Calculated properties

At the r2SCAN level, Ti_i in amorphous Si$_3$N$_4$ (charge 0, mean over cells' lowest sites) (remark: a learned potential made the glass; the guest binds to a flaw of the glass in some cells) shows an atoms-in-molecules (AIM) charge on Ti of 1.66 e and a total magnetization of 0.5 μB. At the r2SCAN level, Ti$_\text{i}$ diffusion in IrSi [Pnma] (axes b < a < c) shows a Bader atomic charge of titanium in the transition-state configuration of 1.53 e, a μ(Ti) at the transition state of 0 μB, a saddle-point relaxation volume of 20.6 Å³, a nearest titanium-iridium distance at the transition state of 2.40 angstrom and a nearest titanium-silicon distance at the transition state of 2.55 angstrom. At the r²SCAN on r²SCAN+rVV10 geometries level, a surface Ti atom (bonded to 6 O; 1.5 Å below the adsorbate-free surface's top heavy atom) beside intact adsorbed SiH2Cl2 on TiO$_2$(001) (anatase, hydroxylated, terminal OH at 4.7 nm⁻²) (coverage 0.78 per nm²) (remark: the real surface's full reconstruction is left out; partly dissociated, with a bond stretched by over 18%) shows a Bader charge on Ti in the ground state of 2.34 e and a q$_{Bader}$(Ti) with the core hole (hole charge included) of 2.14 e. At the r²SCAN on r²SCAN+rVV10 geometries level, a surface Ti atom (bonded to 5 N, and to Cl and W of the adsorbate; level with the adsorbate-free surface's top heavy atom) beside reacted WCl6 (split into Cl4W (on N and Ti) and 2 × Cl (on Ti)) on bare TiN(100) (coverage 0.86 per nm²) (remark: other products may be lower) shows a Bader charge on Ti in the ground state of 1.77 e and a q$_{Bader}$(Ti) with the core hole (hole charge included) of 1.41 e. According to r²SCAN on r²SCAN+rVV10 geometries, a surface Ti atom (bonded to H and 8 Si, and to C and Al of the adsorbate; level with the adsorbate-free surface's top heavy atom) beside reacted AlHMe2 (split into C2H6Al (on Si and Ti) and H (on Si and Ti)) on bare (001) surface of C54-TiSi$_2$ (coverage 0.64 per nm²) (remark: the thin slab distorts; the surface is metastable, as it has a lower form; other products may be lower) has a Bader charge on Ti in the ground state of 1.26 e and a q$_{Bader}$(Ti) with the core hole (hole charge included) of 0.86 e. According to r2SCAN, Ti$_\text{i}$ diffusion in TaN [P$\bar{6}$2m] has a Bader atomic charge of titanium in the transition-state configuration of 0.93 e, a μ(Ti) at the transition state of 0 μB, a saddle-point relaxation volume of 19.0 Å³, a nearest titanium-nitrogen distance at the transition state of 1.87 angstrom and a nearest titanium-tantalum distance at the transition state of 2.16 angstrom. At the r2SCAN level, an extra Ti atom in amorphous Ga2O3 (charge +4, mean over cells) (remark: a learned potential made the glass) shows a Bader charge of titanium (Ti) at the beginning of the diffusion hop of 2.34 e, an initial-state total magnetic moment for migration of 0.0 μB, a Ti nearest-neighbor distance before migration of 1.81 angstrom and an initial-state strain energy of the glass matrix for migration of 9.13 eV. At the r2SCAN level, Ti replacing Mo in Mo$_2$C [Pbcn] shows a partial charge on titanium from Bader analysis of 1.48 e, a Ti site moment, m(Ti) of 0 μB, a relaxation volume of 0.0 Å³ and a shortest titanium-carbon distance of 2.10 angstrom. At the r2SCAN level, an extra Ti atom in amorphous Hf41Si11N48 (relaxed from the largest voids, mean over sites) (remark: a learned potential made the glass) shows a Bader charge of Ti at rest of 1.48 e, a V$_B$(Ti), relaxed site of 10.4 Å³, a Ti magmom, relaxed site of 0.2 μB and a d$_{min}$(Ti–X) at rest, X = any neighbouring atom of 2.00 angstrom. At the r2SCAN level, Ti$_\text{i}$ diffusion in NbN [P$\bar{6}$m2] shows a Bader charge of Ti in the lowest-energy configuration of 1.22 e, a Ti magnetic moment in the lowest-energy configuration of 0 μB, a relaxation volume in the lowest-energy state of 26.0 Å³, a shortest Ti-N distance in the lowest-energy state of 1.91 angstrom and a shortest Ti-Nb distance in the lowest-energy state of 2.24 angstrom. At the r²SCAN on r²SCAN+rVV10 geometries level, a Ti atom (bonded to 4 I, and to O of the surface) of intact adsorbed TiI4 on HfO$_2$($\bar{1}$11) (monoclinic, hydroxylated, 2.3 terminal OH nm⁻² + 2.3 bridging OH nm⁻²) (coverage 0.76 per nm²) (remark: a bond of the surface opens; less sure, as electrons probably drifted into a level that the hole pulls down) shows a q$_{Bader}$(Ti) with the core hole (hole charge included) of 1.52 e and a gain in QTAIM electron population of the adsorbate due to the core hole (exaggerates the charge transfer) of 0.42. According to r2SCAN, an extra Ti atom in fluorosilicate glass (SiOF) with 7% F (charge 0, mean over cells) (remark: the glass is a bond-switching model) has a Bader charge of titanium (Ti) at the beginning of the diffusion hop of 1.46 e, an initial-state total magnetic moment for migration of 2 μB, a Ti nearest-neighbor distance before migration of 1.84 angstrom and an initial-state strain energy of the glass matrix for migration of 8.36 eV. According to r2SCAN, Ti on V's site in VN [P-6m2] has a partial charge on titanium from Bader analysis of 1.70 e, a Ti site moment, m(Ti) of 0 μB, a relaxation volume of 2.3 Å³, a shortest titanium-nitrogen distance of 2.08 angstrom and a shortest titanium-vanadium distance of 2.64 angstrom.